Calculated properties

GaYCaGeO6 [P21, No. 4], H_i center
functional: the study of a defect in HSE06 (on r²SCAN+rVV10's structures)
EA − E_VBM of the defect (HSE06): 5.09 eV
HSE06 ionization energy of the deepest defect level, measured from the nearer band edge: 0.13 eV
Hi donor depth below the CBM, calculated with the HSE06 hybrid functional: 0.13 eV

Al2GaP3 [Cmc21, No. 36], Si_P center
functional: the study of a defect in HSE06 (with r²SCAN's lattice and size correction)
EA − E_VBM of the defect (HSE06): 0.49 eV
HSE06 ionization energy of the deepest defect level, measured from the nearer band edge: 0.49 eV

LaVO4 [P21/c], F on O's site
functional: the study of a defect in HSE06 (with r²SCAN's lattice and size correction)
EA − E_VBM of the defect (HSE06): 3.75 eV
HSE06 ionization energy of the deepest defect level, measured from the nearer band edge: 2.22 eV
dopant donor level below the CBM (HSE06): 2.22 eV

SiTeSe [P21/c, No. 14], V_Se center
functional: the study of a defect in HSE06 (with r²SCAN+rVV10's lattice and size correction)
EA − E_VBM of the defect (HSE06): 2.30 eV
energy distance from the anion vacancy's deepest charge transition level to the closer band edge with the HSE06 hybrid functional: 0.19 eV

ordered CuGa0.5Al0.5O2 [R-3m, No. 166], N_O center
functional: the study of a defect in HSE06 (with r²SCAN's lattice and size correction)
EA − E_VBM of the defect (HSE06): 0.55 eV
HSE06 ionization energy of the deepest defect level, measured from the nearer band edge: 0.55 eV

K3BiO3 [I-43m], F on O's site
functional: the study of a defect in HSE06 (on r²SCAN's structures)
EA − E_VBM of the defect (HSE06): 2.88 eV
HSE06 ionization energy of the deepest defect level, measured from the nearer band edge: 1.99 eV
dopant donor level below the CBM (HSE06): 2.09 eV

ordered LiMg0.25Zn0.75N [P-43m, No. 215], V_Li center
functional: a hydrogen-like model (on r²SCAN's band mass)
remark: a hydrogen-like estimate
EA − E_VBM of the defect (HSE06): 0.09 eV
HSE06 ionization energy of the deepest defect level, measured from the nearer band edge: 0.09 eV